| Formula | Symmetry | System | Functional | Remark | γ_surf [J/m²] |
|---|---|---|---|---|---|
| Zr₂NbIn | P4/mmm | (110) surface plane, 9.9 Å film | GGA-PBEsol | - | 1.76 |
| Au₅Ag₄Zn | P4/mmm | (110) surface plane, 8.1 Å film | HSE | doubtful: it includes the strain energy of another functional's geometry | 0.90 |
| MgCdSSe | Pmn2₁ | (100) surface plane, 4.2 Å film | HSE | - | 0.35 |
| ZrSb | Cmcm | (010) surface, 10.4 Å film | LDA | doubtful: it includes the strain energy of another functional's geometry | 1.14 |
| NaLi₂LaP₂ | P-3m1 | (11-20) surface plane, 10.7 Å film | HISS | - | 0.96 |
| LaIrIn₄ | Pmma | (001) surface plane, 7.4 Å film | HSE | doubtful: it includes the strain energy of another functional's geometry | 0.98 |
| La₂NiAgZn | P2₁/m | (001) surface plane, 6.9 Å film | r2SCAN+rVV10 | - | 0.95 |
| RuRh₂ | I4/mmm | (001) surface plane, 11.3 Å film | r2SCAN+SOC | - | 2.51 |
| MgSc₂Hf | R-3m | (10-10) surface plane, 3.7 Å film | r²SCAN | doubtful: a label or description may not fit the structure that was computed | 1.29 |
| BaCu₂In | P6₃/mmc | (10-10) surface plane, 11.7 Å film | LDA | doubtful: it includes the strain energy of another functional's geometry | 1.01 |
| Y2PTe | R-3m | (11-20) surface, 6.1 Å film | GAM | doubtful: it includes the strain energy of another functional's geometry | 0.97 |
| PtPd5GeSi2 | Amm2 | (010) surface, 11.2 Å film | HSE12s | doubtful: it includes the strain energy of another functional's geometry | 1.42 |